Simulation summary

When a Mg_Hf center in monoclinic HfO2 (ground-state structure at each charge state q) is calculated with DFT-HSE06 (remark: not checked against measurements), the (0/-2) charge transition level above the VBM is 1.33 eV, the shift per unit pressure of the (0/-2) defect level measured from the valence band edge, ET − EV is 7 meV/GPa and the pressure coefficient of EC − ε(0/-2) is -6 meV/GPa.
When N_C–F_C in 4H-SiC (P63mc) (ground-state structure at each charge state q) is calculated with DD-r2SCAN (remark: not checked against measurements), the (0/-1) charge transition level above the VBM is 3.16 eV, the shift per unit pressure of the (0/-1) defect level measured from the valence band edge, ET − EV is 4 meV/GPa and the pressure coefficient of EC − ε(0/-1) is -1 meV/GPa.
When Nb on W's site in free-standing monolayer WSi2N4 is calculated with r2SCAN+rVV10 (remark: a carrier spreads over the cell; such values missed their lab check), the (0/-1) charge transition level above the VBM is 0.45 eV, the (0/-1) charge transition level below the CBM is 1.79 eV and the ε(0/-1) − E_vac is -4.77 eV.
When Zn on Ti's site in cubic SrTiO3 (Pm-3m) is calculated with r2SCAN with HSE06 band edges + a polaron self-interaction correction (remark: may be too deep; a charge may not be stable; the host's gap is unsure; the carriers probably lie mostly on the host's atoms), the (-1/-2) charge transition level above the VBM is 0.46 eV and the (-1/-2) charge transition level below the CBM is 2.87 eV.